Q: What does rVV10 give for CrSCl (Pmmn)?
A: The largest atomic spin magnetic moment is 2.811 μB.

Task: estimate the r2SCAN+rVV10 result for FeGe11N12O6 (P1).
Answer: largest atomic spin magnetic moment 3.338 μB

Q: What does DFT (PBEsol) give for the (110) surface of Eu2RuH6 (Fm-3m) (7.8 Å film)?
A: The largest atomic spin magnetic moment is 6.740 μB.

Q: What does DFT (PBEsol) give for a phosphorus atom occupying an oxygen lattice site (P_O) in K2H6PbO6 (No. 148) (1 out of 24) (remark: doubtful: two programs disagree under PBEsol)?
A: The largest atomic spin magnetic moment is 0.146 μB.

Q: What does r2SCAN meta-GGA give for CoIrTiSi (No. 216) (remark: not the ground state)?
A: The largest atomic spin magnetic moment is 1.655 μB.

Q: What does rVV10 give for NiCO5 (No. 1)?
A: The largest atomic spin magnetic moment is 1.141 μB.

Task: estimate the DD-r2SCANH result for a tungsten atom occupying a barium lattice site (W_Ba) in NiAs-type barium oxide (No. 194) (1 out of 18) (remark: doubtful: differences from other cells or methods may come from unequal k-meshes, smearings or other settings).
Answer: largest atomic spin magnetic moment 1.419 μB

Q: What does r2SCAN+rVV10 give for a PtMnF6(10-10) slab (No. 148) (7.6 Å thick layer) (remark: not the ground state)?
A: The largest atomic spin magnetic moment is 4.143 μB.

Q: What does DFT (PBEsol) give for a neutral interstitial hydrogen atom (H_i) in IrLiNa2Cl6 (No. 146) (calculated in a cell of 40 atoms) (remark: doubtful: the result may have an error that comes from the set-up or the analysis)?
A: The largest atomic spin magnetic moment is 0.272 μB.

Task: estimate the MS0 result for Sr3IrO6 (C2/m).
Answer: largest atomic spin magnetic moment 1.625 μB

Task: estimate the PBEsol+SOC result for a monoclinic europium(II) iodide(001) slab (7.7 Å thick layer).
Answer: largest atomic spin magnetic moment 6.665 μB and largest absolute orbital contribution to an atom's magnetic moment 0.050 μB

Task: estimate the r2SCAN meta-GGA result for a tungsten atom occupying an indium lattice site (W_In) in indium disilicate (No. 12) (1 out of 6) (remark: doubtful: two programs disagree under PBEsol).
Answer: largest atomic spin magnetic moment 1.674 μB

Task: estimate the DFT (PBEsol) result for CoI2O6 (No. 4).
Answer: largest atomic spin magnetic moment 2.469 μB

Q: What does HSE06 hybrid DFT give for a stannite CFTS(100) slab (13.5 Å thick layer) (remark: not the ground state)?
A: The largest atomic spin magnetic moment is 3.581 μB.

Task: estimate the r2SCAN+rVV10 result for MnCs2F2Cl4 (No. 139).
Answer: largest atomic spin magnetic moment 2.661 μB

Q: What does DFT (PBEsol) give for a (11-20)-cut slab of CrMgRbBr6 (ca. 10 Å thick, outermost bromine exchanged for chlorine)?
A: The largest atomic spin magnetic moment is 2.863 μB.

Q: What does r2SCAN+rVV10 give for BiVO3 (No. 62)?
A: The largest atomic spin magnetic moment is 1.641 μB.

Task: estimate the MS0 result for double perovskite ReLa2LiO6.
Answer: largest atomic spin magnetic moment 1.495 μB

Q: What does r2SCAN meta-GGA give for a (010)-cut slab of ferrous pyrophosphate (ca. 12 Å thick, outermost iron exchanged for cobalt)?
A: The largest atomic spin magnetic moment is 3.526 μB.

Q: What does HSE06 hybrid DFT give for CeSeCl (P4/nmm)?
A: The largest atomic spin magnetic moment is 0.981 μB.

Experimentally, FeNb3S6 (P6322) has an ordered moment of 3.8 μB (for Fe, 4.2 K).
Task: estimate the HSE06 hybrid DFT result for edgarite (FeNb3S6) (No. 182).
Answer: largest atomic spin magnetic moment 1.739 μB

Q: What does vdW-DF2 give for TiClI2 (Cmcm) (remark: doubtful: the moment doesn't fit the electron count, so bands are partly filled on this k-mesh)?
A: The largest atomic spin magnetic moment is 0.547 μB.

Task: estimate the HSE06 hybrid DFT result for a RuNaRb2F6(110) slab (No. 225) (6.0 Å thick layer).
Answer: largest atomic spin magnetic moment 0.707 μB

Q: What does HSE06 hybrid DFT give for a thallium atom occupying a mercury lattice site (Tl_Hg) in ordered Cd0.5Hg0.5Te (No. 156) (1 out of 9)?
A: The largest atomic spin magnetic moment is 0.087 μB.